Computed values

The band of the C-H stretch of CH3 bonded to N (mixed with the symmetric C-H stretch of CH2 bonded to C and N; the 4th highest in wavenumber of 4 such; 2 modes per cell) at the reacting site after the step N-H* + Hf(NEtMe)4 → N-Hf(NEtMe)3* + HNEtMe on β-Si₃N₄(0001) covered with NH₂ (6.0 nm⁻²) and NH (6.0 nm⁻²) (1.5 nm² per periodic cell) was studied in r²SCAN+rVV10 (remark: such values missed their lab check in r2SCAN+rVV10; the product may have lower forms), where its intensity-weighted centroid of the harmonic frequencies equals 2903 cm^-1, its ν_anh (Morse estimate) equals 2765 cm^-1 and its ν̃_harm with H replaced by ²H equals 2096 cm^-1.

Within r²SCAN, a pair made of B at a substitutional site and interstitial H (B_Si–Hᵢ) in Si (charge 0, C3v symmetry, local vibrational mode: the 3rd highest of 3) is found to have a harmonic vibrational wavenumber of 547 cm^-1, a harmonic wavenumber for a supercell of 64 lattice sites with single-k-point sampling of 576 cm^-1 and a harmonic vibrational frequency with the defect's ¹¹B replaced by ¹⁰B of 565 cm^-1.

Within r²SCAN+rVV10, the band of the symmetric C-H stretch of CH3 bonded to N (2 modes per cell) at the reacting site after the step N-H* + Hf(NEtMe)4 → N-Hf(NEtMe)3* + HNEtMe on α-cristobalite SiO2(101) with 4.9 NH2 per nm² (1.6 nm² cell) (remark: such values missed their lab check in r2SCAN+rVV10; one of several forms of this termination; the product may have lower forms) is found to have an intensity-weighted centroid of the harmonic frequencies of 2926 cm^-1, a ν_anh (Morse estimate) of 2793 cm^-1 and a ν̃_harm with H replaced by ²H of 2102 cm^-1.

Within HSE06 at r²SCAN's lattice, a pair made of Be substituting for Si and interstitial H (Be_Si–Hᵢ) in 4H-CSi (4H polytype, charge -1, nearly C3v symmetry, local vibrational mode: the 3rd highest of 4, in a phonon gap) (remark: its lab check passed, but had no case like this) is found to have a harmonic vibrational wavenumber of 680 cm^-1.

C on Al's site next to C on Al's site in α-Al2O3 (space group R-3c) (charge +2, Ci symmetry, local vibrational mode: the 3rd highest of 6, shared by the defect's C and C) was studied in PBEsol at r²SCAN's lattice (remark: its lab check passed, but had no case like this), where its harmonic vibrational wavenumber equals 1320 cm^-1.

Within rev-vdW-DF2, the band of the bend of OH bonded to two Hf (the higher in wavenumber of 2 such; 2 modes per cell) at the reacting site before the step O-H* + Hf(OMe)4 → O-Hf(OMe)3* + MeOH on OH-covered monoclinic HfO₂(1̄11) (2.3 terminal OH nm⁻², 2.3 bridging OH nm⁻²) (1.3 nm² per periodic cell) (remark: such values missed their lab check in r2SCAN+rVV10) is found to have an intensity-weighted centroid of the harmonic frequencies of 1075 cm^-1.